Calculated properties

## SnAlAuSe₄ (I-4)
HSE06 hybrid DFT results
elastic constant C13: 27.93 GPa
elastic constant C33: 51.27 GPa
elastic constant C44: 22.48 GPa
Poisson's ratio (Hill average): 0.280
longitudinal speed of sound in a polycrystal: 3.103 km/s
transverse speed of sound in a polycrystal: 1.716 km/s

## Ni₂IrW (I4/mmm)
PET-OMat-S (machine-learned potential) results
formation energy: -0.11 eV per atom